Computed values

Crystal  Space group  Theory  Result
orthorhombic BLuS3  Pna2_1, No. 33  DFT-r2SCAN  total magnetic moment per atom 0.00 μ_B/atom
Hg2O  Cmcm  DFT-PBEsol  formation enthalpy -0.20 eV per atom
CsLi3Cd2Se4  Imm2  DFT-r2SCAN  calculated bandgap energy 2.12 eV
Ruddlesden-Popper Mn2O7Sr3  -  r2SCAN linear response  Weiss constant θ from linear-response Jij -379 K
orthorhombic FeGaO5Sr2  Ima2, No. 46  r2SCAN+U  largest atomic magnetic moment 3.91 μB; magnetisation μ0M 0.00 T; energy by which FM order is favored over the best competing order -197 meV per magnetic atom
triclinic Na6O7Si2  P1, No. 1  DFT-HSE06  calculated bandgap energy 4.75 eV
trigonal Al2LaSi2  P-3m1, No. 164  DFT-r2SCAN  modulus of rigidity (G) 44 GPa; tensile modulus 110 GPa
cubic elpasolite Cs2F6GdNa  -  DFT-PBE  total magnetic moment per atom 0.70 μ_B/atom
rhombohedral Ba3HfO6Pb  R-3c, No. 167  DFT-r2SCAN  calculated bandgap energy 2.17 eV
tetragonal Ba2K2OTe2  I4/mmm, No. 139  DFT-HSE06  calculated bandgap energy 2.58 eV
cubic PdPtSnTm  F-43m, No. 216  DFT-PBE  modulus of rigidity (G) 20.1 GPa; tensile modulus 57 GPa
orthorhombic Nb6Rh  Cmmm, No. 65  DFT-PBE  ρ 8.66 g cm⁻³; energy relative to competing phases 137 meV per atom; cohesive energy 6.84 eV per atom; density of states at the Fermi energy 1.02 per eV per atom